## monoclinic HfO2 (space group P21/c), Na on Hf's site, net spin 1 μB at charge -2 and 0 μB at charge -3
HISS results
remark: one charge is never the lowest (negative U); such values missed their lab check
reorganization energy in charge state -2, from the optimized geometry of charge state -3: 1.53 eV
Huang-Rhys parameter for charge state -2, from the relaxed geometry of charge state -3: 45
ħΩ (charge -2, -2/-3 configuration coordinate): 30 meV
reorganization energy in charge state -3, from the optimized geometry of charge state -2: 1.76 eV
Huang-Rhys parameter for charge state -3, from the relaxed geometry of charge state -2: 50
ħΩ (charge -3, -2/-3 configuration coordinate): 31 meV

## 4H-SiC, Cl-vacancy pair (Cl_C–V_C), hh configuration (hexagonal C site + hexagonal C site), total magnetic moment 0 μB for q = +1 and 1 μB for q = 0
DD-r2SCAN results
remark: such values missed their lab check
reorganization energy in charge state +1, from the optimized geometry of charge state 0: 0.78 eV
Huang-Rhys parameter for charge state +1, from the relaxed geometry of charge state 0: 14
ħΩ (charge +1, +1/0 configuration coordinate): 53 meV
reorganization energy in charge state 0, from the optimized geometry of charge state +1: 0.57 eV
Huang-Rhys parameter for charge state 0, from the relaxed geometry of charge state +1: 11
ħΩ (charge 0, +1/0 configuration coordinate): 49 meV

## GaN, F-vacancy pair (F_N–V_Ga), spin state with total moment 1 μB for defect charge 0 and 0 μB for defect charge -1
HSE06 results
remark: such values missed their lab check
reorganization energy in charge state 0, from the optimized geometry of charge state -1: 0.54 eV
Huang-Rhys parameter for charge state 0, from the relaxed geometry of charge state -1: 13
ħΩ (charge 0, 0/-1 configuration coordinate): 36 meV
reorganization energy in charge state -1, from the optimized geometry of charge state 0: 0.66 eV
Huang-Rhys parameter for charge state -1, from the relaxed geometry of charge state 0: 15
ħΩ (charge -1, 0/-1 configuration coordinate): 39 meV

## β-Si3N4 (space group P63/m), Os on Si's site, net spin 2 μB at charge -4 and 1 μB at charge -5, in a metastable form at charge -4
DD-r2SCAN results
remark: one charge is never the lowest (negative U); an unsure charge correction; such values missed their lab check
reorganization energy in charge state -4, from the optimized geometry of charge state -5: 0.74 eV
Huang-Rhys parameter for charge state -4, from the relaxed geometry of charge state -5: 14
ħΩ (charge -4, -4/-5 configuration coordinate): 42 meV
reorganization energy in charge state -5, from the optimized geometry of charge state -4: 0.78 eV
Huang-Rhys parameter for charge state -5, from the relaxed geometry of charge state -4: 15
ħΩ (charge -5, -4/-5 configuration coordinate): 44 meV

## ZnGaInO4 (space group P2/m), vacancy-H pair (V_Zn–H_i), ordered cations, spin moment of 1 μB in the 0 charge state and 0 μB in the -1 charge state
HISS results
remark: one charge is never the lowest (negative U); such values missed their lab check
reorganization energy in charge state 0, from the optimized geometry of charge state -1: 1.44 eV
Huang-Rhys parameter for charge state 0, from the relaxed geometry of charge state -1: 53
ħΩ (charge 0, 0/-1 configuration coordinate): 24 meV
reorganization energy in charge state -1, from the optimized geometry of charge state 0: 1.65 eV
Huang-Rhys parameter for charge state -1, from the relaxed geometry of charge state 0: 47
ħΩ (charge -1, 0/-1 configuration coordinate): 32 meV

## α-quartz SiO2 (space group P3221), Te-on-O substitution (Te_O), spin state with total moment 1 μB for defect charge +1 and 0 μB for defect charge 0
HSE06 results
remark: such values missed their lab check
reorganization energy in charge state +1, from the optimized geometry of charge state 0: 0.92 eV
Huang-Rhys parameter for charge state +1, from the relaxed geometry of charge state 0: 20
ħΩ (charge +1, +1/0 configuration coordinate): 35 meV
reorganization energy in charge state 0, from the optimized geometry of charge state +1: 0.95 eV
Huang-Rhys parameter for charge state 0, from the relaxed geometry of charge state +1: 20
ħΩ (charge 0, +1/0 configuration coordinate): 36 meV

## Si, Bi-vacancy pair (Bi_Si–V_Si), spin state with total moment 2 μB for defect charge +1 and 1 μB for defect charge 0
HSE06 results
remark: the spin is unsure; may be a broken-symmetry spin state; such values missed their lab check
reorganization energy in charge state +1, from the optimized geometry of charge state 0: 0.07 eV
Huang-Rhys parameter for charge state +1, from the relaxed geometry of charge state 0: 4.6
ħΩ (charge +1, +1/0 configuration coordinate): 16 meV
reorganization energy in charge state 0, from the optimized geometry of charge state +1: 0.09 eV
Huang-Rhys parameter for charge state 0, from the relaxed geometry of charge state +1: 5.8
ħΩ (charge 0, +1/0 configuration coordinate): 16 meV